First-principles data

We ran HSE06 on HfCuSi<sub>2</sub> in P4/nmm, no. 129 and found that its lowest optical phonon at the zone centre (negative if imaginary) is 108.4 cm⁻¹.
When AgH<sub>4</sub>WNS<sub>4</sub> in I-4, no. 82 is calculated with rVV10, the formation energy is -0.45 eV per atom.
When ordered In<sub>0.75</sub>Ga<sub>0.25</sub>Se<sub>0.5</sub>S<sub>0.5</sub> in R3m, no. 160 is calculated with HSE06+D3(BJ), the lowest optical phonon at the zone centre (negative if imaginary) is 23.59 cm⁻¹.
We ran r²SCAN on Sc<sub>6</sub>CuAuIn<sub>4</sub> in I4/mmm, no. 139 (under biaxial strain of +1.5% in the (001) plane) and found that its strain normal to the (001) plane is -2.126 %.
We ran r2SCAN+rVV10 on Li2TiF6 in P-31m and found that its formation energy is -3.54 eV per atom.
We ran PBEsol on Ta3NbW2Ag2 in Pmm2 (on the lattice of Ta3NbW2Ru2) and found that its density of states within about 0.2 eV of the Fermi level is 0.809 states/eV per atom.
We ran r²SCAN on Cs<sub>2</sub>TeI<sub>4</sub>Cl<sub>2</sub> in I4/mmm, no. 139 and found that its hole mass (harmonic mean over directions) is 1.026 m_e.
When In<sub>3</sub>Ga<sub>2</sub>Al<sub>2</sub>As<sub>7</sub> in R3m, no. 160 is calculated with PET-OMat-S+D3(BJ) (machine-learned potential), the elastic constant C44 is 25.84 GPa, the Poisson's ratio (Hill average) is 0.291, the Vickers hardness (empirical estimate) is 4.512 GPa, the longitudinal speed of sound in a polycrystal is 4.507 km/s, the transverse speed of sound in a polycrystal is 2.447 km/s and the elastic Debye temperature is 277.1 K.
When BaSr3S4 in P4/mmm is calculated with DD-r2SCANH, the calculated band gap is 4.11 eV.
We ran HISS on ordered Mg<sub>0.2</sub>Cd<sub>0.8</sub>Se in R3m, no. 160 (under biaxial strain of -1.2% in the (0001) plane) and found that its calculated band gap is 2.14 eV.
We ran r²SCAN on NiCuIn in F-43m, no. 216 and found that its density is 8.056 g/cm³, its mean distance to the nearest neighbour is 2.513 Å, its lattice constant a is 5.803 Å and its mean distance from the Cu site to its 4 nearest neighbours is 2.513 Å.
We ran PET-OMAD-S (machine-learned potential) on SrRh2SiAs in I4mm (remark: without LO-TO splitting) and found that its highest zone-center phonon frequency is 338 cm⁻¹.
When CN in Pnnm, no. 58 is calculated with MS0, the volume is 6.1 Å³ per atom.
When Pt<sub>6</sub>CdAg<sub>3</sub> in Pm, no. 6 is calculated with r²SCAN, the volume is 16.0 Å³ per atom.
We ran PET-OMAD-S+D3(BJ) (machine-learned potential) on ordered Hf<sub>0.5</sub>Zr<sub>0.25</sub>Ti<sub>0.25</sub>SSe in P1, no. 1 (remark: doubtful: the cell and its end members may not have kept one structure) and found that its energy of mixing from HfZrS2Se2 and HfTiS2Se2 in the Cm structure is 5.065 meV/atom.
When Ca<sub>2</sub>Sb<sub>2</sub>O<sub>7</sub> (calcium pyroantimonate) in C2/m, no. 12 is calculated with HSE06, the lowest optical phonon at the zone centre (negative if imaginary) is 90.97 cm⁻¹.
When MgAuIn in F-43m, no. 216 is calculated with HISS, the calculated band gap is 0.00 eV.
When In<sub>6</sub>N<sub>5</sub>As in P31m, no. 157 is calculated with HSE06, the calculated smallest direct gap is 0.378 eV.
When Y3Ni2Ag in P4/mmm is calculated with PBEsol, the lowest optical phonon at the zone centre (negative if imaginary) is 57.98 cm⁻¹.
When SnZnTe<sub>2</sub> in P3m1, no. 156 is calculated with rVV10, the bulk modulus is 25 GPa.
We ran HSE06 on ZnAl4As4Se in R3m and found that its formation energy is -0.67 eV per atom.
We ran SevenNet-0 (machine-learned potential) on LiNi<sub>2</sub>IO<sub>6</sub> in R3, no. 146 and found that its volume is 10.9 Å³ per atom.
When K<sub>2</sub>TlPO<sub>4</sub> in I-42m, no. 121 is calculated with PBEsol, the lowest optical phonon at the zone centre (negative if imaginary) is -69.73 cm⁻¹, the mean electronic relative permittivity is 3.358, the long-wavelength refractive index (mean over directions) is 1.833 and the birefringence (extraordinary less ordinary index) is 0.113.
We ran r²SCAN on BaPbBO<sub>3</sub>Br in P3, no. 143 (under biaxial strain of +1.2% in the (0001) plane) (remark: without LO-TO splitting) and found that its highest zone-center phonon frequency is 1207 cm⁻¹.